crystal, case, method, remark, oxygen–hydrogen bond length [Å], oxygen–silicon bond length [Å], bond length between surface O and adsorbate Al [Å], H···Cl distance of the donated hydrogen bond [Å]
α-cristobalite SiO2(101) slab with single (Q3) silanols at a coverage of 4.9 nm⁻², "surface O atom (bonded to H and Si, and to Al of the adsorbate; donating an H bond to Cl; 0.3 Å above the adsorbate-free surface's top heavy atom) beside intact adsorbed [AlMe2Cl]2, coverage 0.61 × 10¹⁴ cm⁻²", r2SCAN+rVV10, "partly dissociated, with a bond stretched by over 18%", 1.00, 1.68, 1.92, 1.98